Calculated properties

- OH-terminated amorphous Al2O3 (restructured, HF uptake of 1.8 molecules nm⁻²), 1.11 nm^2 surface supercell: r²SCAN+rVV10 (remark: a rebuilt layer, which a real surface needn't reach; one patch of a glass that a learned potential made) mean net atomic charge (Bader) of added F with 1 Al neighbours -0.89 e, average F–Al bond length of added F bonded to 1 Al 1.675 Å
- hydroxylated anatase TiO2(001) with a terminal OH coverage of 4.7 per nm², in which 3.1 OH per nm² have been replaced by Br, 1.28 nm^2 surface supercell: r²SCAN+rVV10 mean net atomic charge (Bader) of added Br with 2 Ti neighbours -0.61 e, average Br–Ti bond length of added Br bonded to 2 Ti 2.637 Å
- hydroxylated low-cristobalite SiO2(101) with 4.9 non-geminal silanols per nm², after 3.7 HF per nm² have adsorbed, 1.63 nm^2 surface supercell: r²SCAN+rVV10 mean net atomic charge (Bader) of added F with 1 Si neighbours -0.87 e, average F–Si bond length of added F bonded to 1 Si 1.582 Å
- hydroxylated monoclinic HfO2(001), with 7.6 bridging OH per nm², after replacing 5.7 OH per nm² by F, 1.05 nm² cell: r²SCAN+rVV10 mean net atomic charge (Bader) of added F with 2 Hf neighbours -0.77 e, average F–Hf bond length of added F bonded to 2 Hf 2.124 Å
- AlN(10-10), with one F on each top Al and one H on each top N, after adsorbing 2.2 HF per nm², 0.93 nm² cell: r²SCAN+rVV10 (remark: a rebuilt layer, which a real surface needn't reach) mean net atomic charge (Bader) of added H with 1 N neighbours 0.40 e, average H–N bond length of added H bonded to 1 N 1.023 Å
- a rearranged form of hydroxylated hexagonal La2O3(0001), with OH, after adsorbing 1.7 HCl per nm², 1.20 nm² cell: r²SCAN+rVV10 (remark: a rebuilt layer, which a real surface needn't reach) mean net atomic charge (Bader) of added Cl with 2 La neighbours -0.80 e, average Cl–La bond length of added Cl bonded to 2 La 3.066 Å
- H adsorbed on clean Ni(100), coverage 16.7 nm⁻², 0.96 nm^2 surface supercell: r²SCAN+rVV10 mean net atomic charge (Bader) of added H with 4 Ni neighbours -0.24 e, average H–Ni bond length of added H bonded to 4 Ni 1.799 Å
- (111)-oriented bixbyite In2O3 fluorinated to 3.4 bridging F per nm² and then covered with 2.3 adsorbed HF per nm², 1.78 nm^2 surface supercell: r²SCAN+rVV10 (remark: a rebuilt layer, which a real surface needn't reach) mean net atomic charge (Bader) of added F with 1 In neighbours -0.76 e, average F–In bond length of added F bonded to 1 In 2.014 Å
- Si0.5Ge0.5(100), with OH on each dimer's Si and H on its Ge, on alternate sides of the row, after replacing 2.4 OH per nm² by F, 1.23 nm^2 surface supercell: r²SCAN+rVV10 (remark: one random arrangement of the alloy) mean net atomic charge (Bader) of added F with 1 Si neighbours -0.88 e, average F–Si bond length of added F bonded to 1 Si 1.611 Å
- Si(100)-(2×1), with one OH and one H on each dimer, and every OH on the same side of the row, after replacing 2.5 OH per nm² by Cl, 1.18 nm² cell: r²SCAN+rVV10 mean net atomic charge (Bader) of added Cl with 1 Si neighbours -0.78 e, average Cl–Si bond length of added Cl bonded to 1 Si 2.080 Å
- a rearranged form of bare β-Si3N4(0001), after replacing 0.7 N per nm² by 3 F each, 1.50 nm² cell: r²SCAN+rVV10 (remark: a rebuilt layer, which a real surface needn't reach) mean net atomic charge (Bader) of added F with 1 Si neighbours -0.87 e, average F–Si bond length of added F bonded to 1 Si 1.574 Å
- initially bare Ge(100), with buckled dimers (p(2×2)), after adsorbing 1.6 N per nm², 1.28 nm² cell: r²SCAN+rVV10 (remark: a rebuilt layer, which a real surface needn't reach) Bader charge averaged over added nitrogen atoms that each bind 3 Ge and sit over 0.6 Å below one or more of those -1.51 e, mean nitrogen–germanium bond length for added nitrogen that is 3-fold coordinated by germanium and sits over 0.6 Å below at least one of those atoms 1.888 Å